We ran PBEsol+DMFT on CaMnAsH [P4/nmm] and found that its largest local d moment surviving at long times in the paramagnet is 3.668 μB and its largest instantaneous d-electron local moment is 3.805 μB.

We ran PBEsol+DMFT on TaNbS4 [P2/m] and found that its largest local d moment surviving at long times in the paramagnet is 0.171 μB, its largest instantaneous d-electron local moment is 1.684 μB and its quasiparticle mass enhancement factor m*/mb is 1.078.

When Sn substituting for Fe in Rb2LiFeF6 [Fm-3m] (1 in 4) is calculated with PBEsol+DMFT, the largest local d moment surviving at long times in the paramagnet is 4.852 μB and the largest instantaneous d-electron local moment is 4.866 μB.

When PdNiAuIn2 [P3m1] is calculated with PBEsol+DMFT, the largest local d moment surviving at long times in the paramagnet is 0.069 μB and the largest instantaneous d-electron local moment is 0.964 μB.

When CaNi2P2O8 [R-3] is calculated with PBEsol+DMFT, the largest local d moment surviving at long times in the paramagnet is 1.874 μB and the largest instantaneous d-electron local moment is 1.907 μB.

When a 2D form of Zr2VSe6 [R-3] (layer count 2) is calculated with PBEsol+DMFT, the largest local d moment surviving at long times in the paramagnet is 1.281 μB, the largest instantaneous d-electron local moment is 2.045 μB and the quasiparticle mass enhancement factor m*/mb is 2.103.

We ran PBEsol+DMFT on Ni3CuAl3(11-20) [R3m] (film 4.0 angstroms in thickness) and found that its largest local d moment surviving at long times in the paramagnet is 0.584 μB, its largest instantaneous d-electron local moment is 1.024 μB and its quasiparticle mass enhancement factor m*/mb is 2.275.

We ran PBEsol+DMFT on NbCo3(001) [Pmmn] (film 9.0 angstroms in thickness) and found that its largest local d moment surviving at long times in the paramagnet is 0.804 μB, its largest instantaneous d-electron local moment is 1.774 μB and its quasiparticle mass enhancement factor m*/mb is 1.833.

When a neutral vacant Fe site in FePt6Cu [Fm-3m] (calculated in a cell of 32 atoms) is calculated with PBEsol+DMFT (remark: not the ground state), the largest local d moment surviving at long times in the paramagnet is 2.861 μB and the largest instantaneous d-electron local moment is 3.010 μB.

We ran PBEsol+DMFT on substitutional Ni on the Al site (site 3 of 3) in FeAl6 [Cmcm] (on 1 of 24 sublattice sites) and found that its largest local d moment surviving at long times in the paramagnet is 0.105 μB and its largest instantaneous d-electron local moment is 1.634 μB.

We ran PBEsol+DMFT on Mn3Ge [P63/mmc] and found that its largest local d moment surviving at long times in the paramagnet is 1.544 μB and its largest instantaneous d-electron local moment is 2.429 μB.

We ran PBEsol+DMFT on substitutional B on the N site (site 1 of 5) in Ti3Cr3CN5 [P3m1] (on 1 of 20 sublattice sites) (remark: not the ground state) and found that its largest local d moment surviving at long times in the paramagnet is 2.800 μB and its largest instantaneous d-electron local moment is 3.040 μB.